When (3-dimethylaminopropyl)dimethylindium adsorbed on α-cristobalite SiO2(101) with 4.9 single silanols per nm² (molecular adsorbate, areal density 0.61 nm⁻²) is calculated with r2SCAN+rVV10, the substrate deformation energy E_def,sub is 0.17 eV, the E(adsorbate in adsorbed geometry) − E(relaxed free adsorbate) is 0.05 eV, the E_int between the deformed adsorbate and surface is -1.07 eV and the dispersion component of the adsorption energy from the nonlocal correlation functional is -0.41 eV.